Computed values

compound & space group & case & theory & remark & heat of formation [eV/atom] \\
\hline
monoclinic W$_3$Ta$_2$NbAl$_2$ & Pm & - & DFT (PBEsol) & - & -0.12 \\
orthorhombic Ca$_2$CoCuO$_4$ & Immm & Immm configuration, 50% heteroatomic pairs & BEEF-vdW & doubtful: it includes the strain energy of another functional's geometry & -1.82 \\
tetragonal Ti$_2$MnPt$_2$CuSn$_2$ & P$\bar{4}$m2 & - & DFT (PBEsol) & - & -0.43 \\
SnSSe & Pccm & - & PET-OMat-S+D3(BJ) (machine-learned potential) & - & -0.31 \\
trigonal CsKGe$_2$As$_2$ & P3m1 & - & HSE06 hybrid DFT & doubtful: it includes the strain energy of another functional's geometry & -0.31 \\
rhombohedral In$_2$Ga$_4$AlSb$_7$ & R3m & - & DFT (PBEsol) & - & -0.08 \\
C3H5AuFN & P21/m & - & HSE06+D3(BJ) & doubtful: it includes the strain energy of another functional's geometry & -0.18 \\
tetragonal Ta$_3$PdNi$_2$ & P4/mmm & - & MACE-MPA-0 (machine-learned potential) & - & -0.21 \\
In3Ga5As8 & R3m & R3m order with 12% unlike pairs & PET-OMAD-S (machine-learned potential) & - & -0.24 \\
trigonal RhAgNiAl$_5$ & P3m1 & - & DFT-LDA & doubtful: it includes the strain energy of another functional's geometry & -0.43 \\
monoclinic K$_3$ScH$_2$F$_4$ & C2/m & - & TM & doubtful: it includes the strain energy of another functional's geometry & -2.35 \\
La2TiN2Se2 & I4/mmm & - & r2SCAN meta-GGA & - & -2.06 \\
monoclinic Ba$_6$Se$_4$S & C2/m & - & r²SCAN+D3(BJ) & doubtful: it includes the strain energy of another functional's geometry & -2.16 \\
Sr2Ca2SbBiO & I4mm & - & HSE06 hybrid DFT & - & -1.73 \\
orthorhombic ScRh$_4$In$_3$ & Pmmm & - & r2SCAN meta-GGA & - & -0.71 \\
C6H14CuN4O12 & P-1 & - & BEEF-vdW & doubtful: it includes the strain energy of another functional's geometry & -0.77 \\
orthorhombic Ni$_5$B$_2$ & Cmmm & - & DFT (PBEsol) & - & -0.14 \\
cubic CuFe$_2$Si & Fm$\bar{3}$m & - & BEEF-vdW & - & -0.07 \\
BaAg2AlTe4 & I-42m & - & rMS-RPBEl & doubtful: it includes the strain energy of another functional's geometry & -0.64 \\
tetragonal Ca$_4$AuO$_5$ & I4/m & - & r²SCAN+D3(BJ) & doubtful: it includes the strain energy of another functional's geometry & -2.59 \\
hexagonal BaAg$_2$Ga$_3$ & P6/mmm & - & DFT (PBEsol) & - & -0.30 \\
Pb3HgS2Se2 & R3m & - & DFT-LDA & doubtful: it includes the strain energy of another functional's geometry & -0.31 \\
tetragonal SrLaScO$_4$ & I4mm & - & RPA@r²SCAN & - & -3.54 \\
trigonal Hf$_3$TiC$_2$S$_2$ & P$\bar{3}$m1 & P$\bar{3}$m1 configuration, 20% heteroatomic pairs & r2SCAN meta-GGA & - & -1.52 \\